Simulation summary

[r²SCAN+rVV10] tetragonal CdSnAs2 (101) covered by rhombohedral RbIO3 (11-20): separation work = 0.35 J/m², minimum atom–atom distance between film and substrate = 2.33 Å, interface dipole = -0.52 eV
[r²SCAN+rVV10] HfSSe on MoSe2: binding energy Eb = 15.57 meV Å⁻², interlayer distance = 3.509 Å, interface dipole = 0.048 eV
[r²SCAN with hybrid band edges] amorphous Al0.6Be0.4O1.3 on 4H-SiC (remark: a learned potential made the glass; this method failed a lab check: barrier for electrons): conduction band offset (CBO, the insulator relative to the semiconductor) = 1.358 eV
[r²SCAN+rVV10 with HSE06 band edges] CuPd(110) on Si3N4(10−10) (β-silicon nitride structure): electron Schottky barrier = 3.83 eV